Simulation summary

Formula, Space group, Theory, Result
orthorhombic SnSrO3, Imma, r²SCAN shifted to the HSE06 gap, refractive index at long wavelengths 1.92; electronic permittivity 3.69; refractive index at 589 nm 1.96; birefringence at long wavelengths 0.020; birefringence at 589 nm 0.021; Abbe number 33
orthorhombic ordered Ba0.125Sr0.375Ca0.5, Immm, r2SCAN, volume 51 Å³/atom
Sc4SiAsTe2, P2/m, r2SCAN, mean Bader charge (Sc) 1.61 e; mean Bader charge (Si) -1.99 e; mean Bader charge (As) -1.82 e; mean Bader charge (Te) -1.31 e
rhombohedral Cr3LiFr2F12, R-3m, r²SCAN+U, field gradient Vzz (Fr) 3.85 ×10²¹ V/m²; field gradient's asymmetry (Fr) 0.00; field gradient Vzz (Li) -0.013 ×10²¹ V/m²; field gradient's asymmetry (Li) 0.00; quadrupole coupling size (Li) 0.012 MHz; highest NQR line (Li) 0.006 MHz
tetragonal Sn2Ga2Zn, P4/mbm, r2SCAN, shear modulus 13.3 GPa; Young's modulus 36.9 GPa; Poisson ratio 0.39; density 6.50 g/cm³; hydrostatic bulk modulus 53.7 GPa; universal anisotropy index 0.80
Na2Ca3US6, C2/m, r²SCAN shifted to the HSE06 gap, onset of direct absorption at 1 per μm 3.01 eV; calculated onset above band gap 0.22 eV; onset of direct absorption at 10 per μm 4.43 eV; direct absorption at 589 nm 0.00 per μm; efficiency of an ideal solar cell 0.5 μm thick by direct absorption 2.7 %
monoclinic InY3Te, P21/m, r²SCAN+rVV10, colour CIELAB (L*) 70; colour CIELAB (a*) 2; colour CIELAB (b*) 1; colour CIELAB (C*) 3
orthorhombic MgBa2SbAs, Cmc21, r²SCAN+rVV10, quadrupole coupling size (Sb) 114 MHz; highest NQR line (Sb) 34.2 MHz; field gradient Vzz (As) 8.72 ×10²¹ V/m²; field gradient's asymmetry (As) 0.60; quadrupole coupling size (As) 65.6 MHz; highest NQR line (As) 34.7 MHz
Sr3Ag9Ga2, Immm, r2SCAN, field gradient Vzz (Ga) -5.25 ×10²¹ V/m²; field gradient's asymmetry (Ga) 0.81; quadrupole coupling size (Ga) 21.7 MHz; highest NQR line (Ga) 12.0 MHz
monoclinic Co3TeO6, C2/c, r²SCAN+U shifted to the HSE06 gap, refractive index at long wavelengths 2.02; electronic permittivity 4.08; refractive index at 589 nm 2.08; birefringence at long wavelengths 0.047; birefringence at 589 nm 0.051; Abbe number 23
monoclinic Au6Cu2Mg, C2/m, r2SCAN, resistivity times mean free path along worst axis 13.6 ×10⁻¹⁶ Ω m²
hexagonal RhZr6As2, P-62m, r2SCAN, field gradient Vzz (Rh) 19.0 ×10²¹ V/m²; field gradient's asymmetry (Rh) 0.00; field gradient Vzz (As) -1.01 ×10²¹ V/m²; field gradient's asymmetry (As) 0.00; quadrupole coupling size (As) 7.57 MHz; highest NQR line (As) 3.79 MHz
monoclinic C2H8N2O7V2Zn2, P21, r²SCAN+U+rVV10, bulk over shear modulus 2.18; longitudinal sound speed 5.05 km/s; transverse sound speed 2.69 km/s; mean sound speed 3.01 km/s; Debye temperature 419 K; minimum lattice thermal conductivity 1.3 W/(m K)
hexagonal Ag15Pt, P-6m2, r2SCAN, mean Bader charge (Pt) -0.53 e; mean Bader charge (Ag) 0.04 e
MgNbIrZn, F-43m, r2SCAN, mean Bader basin volume (Mg) 5.2 Å³; mean Bader basin volume (Nb) 15.7 Å³; mean Bader basin volume (Ir) 25.8 Å³; mean Bader basin volume (Zn) 14.5 Å³
C16H11N5O7, P-1, r²SCAN+rVV10, mean Bader basin volume (C) 9.7 Å³; mean Bader basin volume (H) 5.2 Å³; mean Bader basin volume (O) 15.8 Å³; mean Bader basin volume (N) 9.7 Å³
monoclinic InZn2Au6, C2/m, r2SCAN, plasma frequency 6.89 eV; rms Fermi velocity 11.1 ×10⁵ m/s; resistivity times mean free path 11.9 ×10⁻¹⁶ Ω m²; lowest plasma frequency 6.52 eV; highest plasma frequency 7.18 eV; resistivity times mean free path along best axis 10.9 ×10⁻¹⁶ Ω m²
monoclinic AlGaBa, C2, r2SCAN, field gradient Vzz (Ga) -6.97 ×10²¹ V/m²; field gradient's asymmetry (Ga) 0.10; quadrupole coupling size (Ga) 28.8 MHz; highest NQR line (Ga) 14.4 MHz; field gradient Vzz (Al) -2.35 ×10²¹ V/m²; field gradient's asymmetry (Al) 0.10
monoclinic Fe2MgO4, C2/m, r2SCAN, mean spins with what they induce (Fe) 4.86 μB
NaLiNi(PO4)F, P21/c, r²SCAN+U, other spins edge below the valence band top 0.29 eV; other spins edge above the conduction band bottom 0.87 eV
monoclinic Mg3K2H8, C2/m, r²SCAN shifted to the HSE06 gap, refractive index at long wavelengths 1.68; electronic permittivity 2.83; refractive index at 589 nm 1.72; birefringence at long wavelengths 0.045; birefringence at 589 nm 0.053; Abbe number 24
orthorhombic Mn3Fr2S4, Ibam, r²SCAN+rVV10 shifted to the HSE06 gap, onset of direct absorption at 1 per μm 3.60 eV; calculated onset above band gap 0.14 eV; onset of direct absorption at 10 per μm 4.04 eV; direct absorption at 589 nm 0.00 per μm; efficiency of an ideal solar cell 0.5 μm thick by direct absorption 1.0 %
orthorhombic Al4Pd2ScY, Amm2, r2SCAN, energy of formation -0.8 eV/atom
rhombohedral ReRbCl6, R-3, r²SCAN+rVV10, magnetisation 0.11 T; spin polarisation at Fermi level 100 %